DFT results

Formula & System & Functional & Remark & ¹⁷O quadrupolar coupling constant C_Q [MHz] \\
\hline
amorphous InGaZnO4 of low density (5.24 g/cm³) & O atom (bonded to 1 In, 1 Ga and 1 Zn; 3.32 Å from the defect) at an O vacancy (charge 0; the missing O was bonded to 3 In and 1 Zn; nearest metals In at 1.5 Å, In at 2.0 Å, Zn at 2.8 Å, In at 2.8 Å and In at 3.3 Å) & HSE06 on r²SCAN geometries & such values missed their lab check; a learned potential made the glass & 5.58 \\